{"compound": "hexagonal WCoGe", "space_group": "#189", "method": "MACE-MPA-0 (machine-learned potential)", "incompressibility [GPa]": 229}